formula	case	method	remark	adsorption energy before reaction (negative if bound) [eV]	reaction energy (from the separated reactants to the separated products) [eV]	reaction energy (from the separated reactants to the adsorbed products, before desorption) [eV]	desorption energy of the gaseous product [eV]
α-cristobalite SiO2(101) with 4.9 single silanols per nm²	reaction O-Ni(dmap)* + H2O → O-Ni(OH)* + Hdmap (co-reactant's ligand exchange; following O-H* + Ni(dmap)2 → O-Ni(dmap)* + Hdmap; the grafted Ni is bonded to one O of the surface; dmap = 1-dimethylamino-2-propoxo), 1.63 nm² cell	r2SCAN+rVV10	not checked against measurements; the reference surface isn't in its lowest form; the reference surface relaxed to a lower form	-0.84	1.25	-0.34	1.59